Calculated properties

Q: What does r2SCAN on a learned potential's paths give for oxygen diffusion via vacancies in B-niobia (C2/c) (ion charge: -2, path: the easiest that leads in all three directions)?
A: The 3D migration barrier is 1.60 eV.

Q: What does r2SCAN on a learned potential's paths give for Sn migration by the vacancy mechanism in BaSn5 (P6/mmm) (path: the easiest that leads in all three directions)?
A: The 3D migration barrier is 1.09 eV.

Q: What does r2SCAN on a learned potential's paths give for interstitial calcium diffusion in Ca₂GeO₄ (calcium orthogermanate) (Pnma) (ion charge: 2, path: the easiest that leads in all three directions)?
A: The 3D migration barrier is 1.41 eV.

Task: estimate the r2SCAN on a learned potential's paths result for magnesium diffusion via vacancies in MgB₄ (magnesium tetraboride) (Pnma) (path: the easiest that leads in all three directions).
Answer: 3D migration barrier 0.78 eV

Task: estimate the r2SCAN on a learned potential's paths result for interstitial cadmium diffusion in chalcopyrite cadmium germanium phosphide (ion charge: 2, path: the easiest that leads in all three directions).
Answer: 3D migration barrier 0.29 eV

Task: estimate the r2SCAN on a learned potential's paths result for interstitial calcium diffusion in CaAl₂O₇B₂ (R3̄c) (ion charge: 2, path: the easiest that leads in all three directions).
Answer: 3D migration barrier 1.97 eV

Task: estimate the r2SCAN on a learned potential's paths result for nickel diffusion via vacancies in Ni₄LuAs₂ (P4₂/mnm) (path: the easiest that leads in all three directions).
Answer: 3D migration barrier 1.10 eV

Task: estimate the r2SCAN on a learned potential's paths result for interstitial germanium diffusion in LaGe (lanthanum monogermanide) (Pnma) (path: the easiest that leads in all three directions).
Answer: 3D migration barrier 1.02 eV

Q: What does r2SCAN on a learned potential's paths give for interstitial nickel diffusion in L12 Ni₃Fe (path: the easiest that leads in all three directions)?
A: The 3D migration barrier is 0.31 eV.

Q: What does r2SCAN on a learned potential's paths give for Cu migration by the vacancy mechanism in CuGeO3 (R-3) (charge: 2, path: the easiest that leads in all three directions)?
A: The 3D migration barrier is 1.94 eV.

Q: What does r2SCAN+U on a learned potential's paths give for interstitial oxygen diffusion in NiMg₇O₈ (P4/mmm) (path: the easiest that leads in all three directions)?
A: The 3D migration barrier is 1.62 eV.

Q: What does r2SCAN on a learned potential's paths give for silver diffusion via vacancies in Ag₄Sr₂Ba (Immm) (path: the easiest that leads in all three directions)?
A: The 3D migration barrier is 1.60 eV.

Q: What does r2SCAN on a learned potential's paths give for Be migration by the interstitial mechanism in wurtzite BeO (P63mc) (charge: 2, path: the easiest that leads in all three directions)?
A: The 3D migration barrier is 0.35 eV.

Q: What does r2SCAN on a learned potential's paths give for N migration by the vacancy mechanism in WC-type NbN (P-6m2) (path: the easiest that leads in all three directions)?
A: The 3D migration barrier is 6.14 eV.

Task: estimate the r2SCAN on a learned potential's paths result for cesium diffusion via vacancies in Cs₂UO₄ (cesium monouranate) (I4/mmm) (ion charge: 1, path: the easiest that leads in all three directions).
Answer: 3D migration barrier 3.56 eV

Q: What does r2SCAN+rVV10 on a learned potential's paths give for interstitial cadmium diffusion in SnGa₂CdAs₄ (I4̄2m) (ion charge: 2, path: the easiest that leads in all three directions)?
A: The 3D migration barrier is 0.66 eV.

Q: What does r2SCAN on a learned potential's paths give for platinum diffusion via vacancies in Pt₈Ti (I4/mmm) (path: the easiest that leads in all three directions)?
A: The 3D migration barrier is 1.53 eV.

Q: What does r2SCAN on a learned potential's paths give for Zn migration by the interstitial mechanism in ilmenite-type ZnSiO3 (R-3) (charge: 2, path: the easiest that leads in all three directions) (remark: The barrier in all three directions came out 0.06 eV below that of the easiest path, which can't be so. The two calculations each had a search of their own, and differ in their size corrections or in the hops that they took to DFT, so both are that unsure)?
A: The 3D migration barrier is 1.79 eV.

Task: estimate the r2SCAN+rVV10 on a learned potential's paths result for interstitial arsenic diffusion in CuAu-I-type Ga₂SbAs (path: the easiest that leads in all three directions).
Answer: 3D migration barrier 1.81 eV

Q: What does r2SCAN+rVV10 on a learned potential's paths give for interstitial magnesium diffusion in wurtzite magnesium telluride (ion charge: 2, path: the easiest that leads in all three directions)?
A: The 3D migration barrier is 0.70 eV.

Task: estimate the r2SCAN on a learned potential's paths result for interstitial sulfur diffusion in BeCd₃S₄ (I4̄2m) (path: the easiest that leads in all three directions).
Answer: 3D migration barrier 0.76 eV

Q: What does r2SCAN+U on a learned potential's paths give for barium diffusion via vacancies in melilite-type CoBa₂Ge₂O₇ (ion charge: 2, path: the easiest that leads in all three directions)?
A: The 3D migration barrier is 4.21 eV.

Q: What does r2SCAN on a learned potential's paths give for interstitial copper diffusion in ScCuBaS₃ (Cmcm) (ion charge: 1, path: the easiest that leads in all three directions)?
A: The 3D migration barrier is 1.49 eV.

Q: What does r2SCAN on a learned potential's paths give for Bi migration by the vacancy mechanism in Bi2O2Te (I4/mmm) (charge: 3, path: the easiest that leads in all three directions)?
A: The 3D migration barrier is 2.48 eV.